DFT results

With MACE-MPA-0 (machine-learned potential), we obtain for the cadmium hafnium tin oxide Cd₂HfSnO₆ in R3 a shear modulus (VRH average) of 73.36 GPa, a modulus of elasticity (Hill average) of 191.2 GPa, an elastic tensor component C11 of 292.6 GPa, an elastic tensor component C12 of 136.6 GPa, an elastic tensor component C13 of 109.1 GPa and an elastic tensor component C33 of 199.8 GPa.
With PET-MAD-S 1.6 (machine-learned potential), we obtain for the indium gallium sulfide InGaS₃ in R3c a shear modulus (VRH average) of 14.33 GPa, a modulus of elasticity (Hill average) of 40.40 GPa, an elastic tensor component C11 of 123.0 GPa, an elastic tensor component C12 of 79.97 GPa, an elastic tensor component C13 of 39.90 GPa and an elastic tensor component C33 of 115.1 GPa.
Calculations on intermetallic Na₂Ga₃ in I4/mmm with PET-MAD-S 1.6 (machine-learned potential) yield a shear modulus (VRH average) of 11.96 GPa, a modulus of elasticity (Hill average) of 31.96 GPa, an elastic tensor component C11 of 82.15 GPa, an elastic tensor component C12 of 17.53 GPa, an elastic tensor component C13 of 11.35 GPa and an elastic tensor component C33 of 54.48 GPa.
With DFT-LDA, we obtain for GeSb₂STe₃ in R3m a shear modulus (VRH average) of 28.84 GPa, a modulus of elasticity (Hill average) of 71.70 GPa, an elastic tensor component C11 of 94.34 GPa, an elastic tensor component C12 of 26.65 GPa, an elastic tensor component C13 of 31.23 GPa and an elastic tensor component C33 of 59.68 GPa.
With DFT (PBEsol), we obtain for Hg₄SeTe₃ in Pmm2 (remark: doubtful) a shear modulus (VRH average) of 12.99 GPa, a modulus of elasticity (Hill average) of 35.46 GPa, a Poisson's ratio (Hill) of 0.365, a longitudinal sound velocity vl (polycrystalline) of 2.780 km s⁻¹, an isotropic aggregate VS of 1.281 km s⁻¹ and a Debye temperature from elastic constants of 133.8 K.
With EAM (force field), we obtain for intermetallic Au₄Ag in R3̄m a shear modulus (VRH average) of 29.66 GPa, a modulus of elasticity (Hill average) of 83.48 GPa, an elastic tensor component C11 of 203.6 GPa, an elastic tensor component C12 of 132.0 GPa, an elastic tensor component C13 of 118.6 GPa and an elastic tensor component C33 of 206.5 GPa.
With PET-OMAD-S (machine-learned potential), we obtain for WMoPt3Al7 in P312 a shear modulus (VRH average) of 74.23 GPa, a modulus of elasticity (Hill average) of 193.1 GPa, an elastic tensor component C11 of 256.8 GPa, an elastic tensor component C12 of 120.0 GPa, an elastic tensor component C13 of 94.55 GPa and an elastic tensor component C33 of 321.0 GPa.
Calculations on cubic aluminum monophosphide with DFT (PBEsol) yield a shear modulus (VRH average) of 45.71 GPa, a modulus of elasticity (Hill average) of 116.7 GPa, an elastic tensor component C11 of 127.8 GPa, an elastic tensor component C12 of 66.36 GPa, an elastic tensor component C44 of 59.66 GPa and a Poisson's ratio (Hill) of 0.276.